Computed values

Calculations on Ag2Bi2ZrO4Se2 in I4/mmm (under biaxial strain of +1.5% in the (001) plane) with mBJ yield a mean electron effective mass of 0.28 m_e.

With r²SCAN, we obtain for Pb3SnSe3Te in Amm2 (under biaxial strain of -2% in the (001) plane) a lattice constant a of 4.316 Å, a lattice constant b of 12.22 Å, a lattice constant c of 8.938 Å, a density of 7.785 g/cm³, a mean distance to the nearest neighbour of 3.026 Å and a shortest distance from Sn to its first shell of neighbours of 2.999 Å.

Calculations on Ti2Co3Cu in R-3m with GGA-PBEsol yield a bulk modulus of 193 GPa.

With DSH, we obtain for Ga2SeS in Cm (-1% [100] uniaxial strain) (remark: doubtful: the step to a band edge, which was taken from another method's bands, may not hold here) a computed smallest direct gap of 3.039 eV.